{"formula": "amorphous In-Zn oxide (In:Zn = 1:2)", "case": "O atom (bonded to 2 In and 2 Zn; to 2 In and 1 Zn without the defect; 3.20 Å from the defect) at interstitial H (charge -1; as a hydroxyl; nearest metals Zn at 2.5 Å, Zn at 2.6 Å, Zn at 2.7 Å, Zn at 2.8 Å and Zn at 2.9 Å)", "xc": "LAK on r2SCAN geometries", "remark": "such values missed their lab check; a learned potential made the glass; it may ionize in a larger cell; metals trap two of the electrons, and in HSE06 such forms are almost never as stable as charge +1; includes a lasting rearrangement of the glass", "¹⁷O C_Q [MHz]": 2.33}
{"formula": "amorphous indium-gallium oxide (1:5 In:Ga)", "case": "O atom (bonded to 3 Ga; 2.50 Å from the defect) at interstitial H (charge -1; as H on metal; nearest metals Ga at 1.5 Å, Ga at 2.3 Å, Ga at 2.9 Å, Ga at 3.3 Å and In at 3.4 Å)", "xc": "r2SCAN", "remark": "such values missed their lab check; a learned potential made the glass; usually not the lowest form at this charge", "¹⁷O C_Q [MHz]": 5.87, "quadrupolar asymmetry parameter η_Q": 0.74}
{"formula": "amorphous Ga-Zn oxide (Ga:Zn = 1:1)", "case": "O atom (bonded to 2 Ga and 1 Zn; 3.88 Å from the defect) at an O vacancy holding one H (charge -1; as H on metal; the missing O was bonded to 1 Ga and 3 Zn; nearest metals Zn at 1.7 Å, Zn at 1.9 Å, Ga at 2.2 Å, Zn at 2.6 Å and Ga at 3.2 Å)", "xc": "LAK on r2SCAN geometries", "remark": "such values missed their lab check; a learned potential made the glass; metals trap two of the electrons", "¹⁷O C_Q [MHz]": -3.69}
{"formula": "a-InGaZnO (In:Ga:Zn = 1:2:1)", "case": "O atom (bonded to 2 Ga and 1 Zn; 2.63 Å from the defect) at an O vacancy holding two H (charge 0; as two H on metals; the missing O was bonded to 2 Ga and 1 Zn; nearest metals Ga at 1.7 Å, Zn at 2.6 Å, Ga at 2.6 Å, Ga at 3.1 Å and Ga at 3.1 Å)", "xc": "LAK on r2SCAN geometries", "remark": "such values missed their lab check; a learned potential made the glass; includes a lasting rearrangement of the glass", "¹⁷O C_Q [MHz]": 5.26}
{"formula": "amorphous gallium-zinc oxide (1:5 Ga:Zn)", "case": "O atom (bonded to 4 Zn; 3.96 Å from the defect) at an O vacancy (charge 0; the missing O was bonded to 2 Ga and 1 Zn; nearest metals Ga at 1.3 Å, Ga at 1.5 Å, Zn at 2.6 Å, Zn at 3.1 Å and Zn at 3.1 Å)", "xc": "HSE06 on r2SCAN geometries", "remark": "such values missed their lab check; a learned potential made the glass", "¹⁷O C_Q [MHz]": 1.32}
{"formula": "amorphous In2O3", "case": "O atom (bonded to 4 In; 2.93 Å from the defect) at interstitial H (charge -1; as a hydroxyl; nearest metals In at 2.3 Å, In at 2.6 Å, In at 2.7 Å, In at 2.9 Å and In at 3.0 Å)", "xc": "r2SCAN", "remark": "such values missed their lab check; a learned potential made the glass; metals trap two of the electrons, and in HSE06 such forms are almost never as stable as charge +1; includes a lasting rearrangement of the glass", "¹⁷O C_Q [MHz]": 4.66, "quadrupolar asymmetry parameter η_Q": 0.76}
{"formula": "amorphous In-Zn oxide (In:Zn = 2:1)", "case": "O atom (bonded to 3 In and 1 Zn; 2.68 Å from the defect) at an O vacancy holding one H (charge -1; as H on metal; the missing O was bonded to 3 In; nearest metals In at 1.9 Å, In at 2.0 Å, In at 2.7 Å, Zn at 3.0 Å and Zn at 3.1 Å)", "xc": "LAK on r2SCAN geometries", "remark": "such values missed their lab check; a learned potential made the glass; it may ionize in a larger cell; metals trap two of the electrons, and in HSE06 such forms are almost never as stable as charge +1", "¹⁷O C_Q [MHz]": 1.54}
{"formula": "amorphous In-Ga oxide (In:Ga = 1:2)", "case": "O atom (bonded to 3 Ga at 1.85 to 1.91 Å), defect-free, quenched sample 8", "xc": "HSE06 on r2SCAN geometries", "remark": "such values missed their lab check; a learned potential made the glass", "¹⁷O C_Q [MHz]": 6.26}
{"formula": "amorphous indium-zinc oxide (5:1 In:Zn)", "case": "O atom (bonded to 2 In and 2 Zn; 2.97 Å from the defect) at interstitial H (charge -1; as H on metal; nearest metals Zn at 1.7 Å, In at 2.0 Å, Zn at 2.5 Å, Zn at 3.2 Å and In at 3.3 Å)", "xc": "HSE06 on r2SCAN geometries", "remark": "such values missed their lab check; a learned potential made the glass; usually not the lowest form at this charge", "¹⁷O C_Q [MHz]": 1.16}
{"formula": "amorphous In-Ga-Zn oxide (In:Ga:Zn = 3:1:2)", "case": "O atom (bonded to 2 In and 2 Zn; 2.50 Å from the defect) at an O vacancy with one H 2.3 Å away (charge -1; as H on metal; the missing O was bonded to 3 In and 1 Ga; the metals nearest to the vacant site are Ga at 1.8 Å, In at 2.1 Å, In at 2.3 Å, In at 2.7 Å and Zn at 3.0 Å)", "xc": "HSE06 on r2SCAN geometries", "remark": "such values missed their lab check; a learned potential made the glass; the structure isn't a minimum in HSE06; it may ionize in a larger cell; metals trap two of the electrons, and in HSE06 such forms are almost never as stable as charge +1", "¹⁷O C_Q [MHz]": 1.77}
{"formula": "Ga₂O₃ with an amorphous structure", "case": "O atom (bonded to 3 Ga at 1.82 to 1.98 Å) (the higher in coupling of 2 such), sample 5, generated by quenching, no defect introduced", "xc": "r2SCAN", "remark": "such values missed their lab check; a learned potential made the glass; the sign means little, as η is near 1", "¹⁷O C_Q [MHz]": 5.20, "quadrupolar asymmetry parameter η_Q": 0.90}
{"formula": "amorphous gallium-zinc oxide (2:1 Ga:Zn)", "case": "O atom (bonded to 2 Ga and 1 Zn; 3.26 Å from the defect) at an O vacancy with one H 3.4 Å away (charge +1; as H on metal; the missing O was bonded to 2 Ga and 1 Zn; the metals nearest to the vacant site are Ga at 1.7 Å, Ga at 2.0 Å, Zn at 2.1 Å, Ga at 3.3 Å and Zn at 3.4 Å)", "xc": "LAK on r2SCAN geometries", "remark": "such values missed their lab check; a learned potential made the glass", "¹⁷O C_Q [MHz]": 5.63}
{"formula": "amorphous In-Ga-Zn oxide (In:Ga:Zn = 3:2:1)", "case": "O atom (bonded to 3 In and 1 Zn; 3.96 Å from the defect) at interstitial H (charge +1; as a hydroxyl; nearest metals In at 2.5 Å, Zn at 2.5 Å, Zn at 2.8 Å, In at 2.9 Å and In at 3.0 Å)", "xc": "LAK on r2SCAN geometries", "remark": "such values missed their lab check; a learned potential made the glass", "¹⁷O C_Q [MHz]": -1.38}
{"formula": "amorphous In-Ga oxide (In:Ga = 2:1)", "case": "O atom (bonded to 2 In and 1 Ga; 2.42 Å from the defect) at interstitial H (charge -1; as a hydroxyl; nearest metals In at 2.6 Å, In at 2.6 Å, In at 2.8 Å, In at 2.9 Å and In at 3.3 Å)", "xc": "LAK on r2SCAN geometries", "remark": "such values missed their lab check; a learned potential made the glass; metals trap two of the electrons, and in HSE06 such forms are almost never as stable as charge +1", "¹⁷O C_Q [MHz]": 4.05}
{"formula": "a-InGaZnO (In:Ga:Zn = 1:3:2)", "case": "O atom (bonded to 1 In, 1 Ga and 2 Zn; 2.93 Å from the defect) at an O vacancy holding two H (charge 0; as two H on metals; the missing O was bonded to 2 Ga and 2 Zn; nearest metals Zn at 1.9 Å, Ga at 2.0 Å, Ga at 2.1 Å, Zn at 2.4 Å and Zn at 3.4 Å)", "xc": "r2SCAN", "remark": "such values missed their lab check; a learned potential made the glass", "¹⁷O C_Q [MHz]": 4.11, "quadrupolar asymmetry parameter η_Q": 0.21}
{"formula": "a-InGaZnO (In:Ga:Zn = 1:4:1)", "case": "O atom (bonded to 1 In and 2 Ga at 1.92 to 2.04 Å), sample 6, generated by quenching, no defect introduced", "xc": "r2SCAN", "remark": "such values missed their lab check; a learned potential made the glass", "¹⁷O C_Q [MHz]": 4.22, "quadrupolar asymmetry parameter η_Q": 0.59}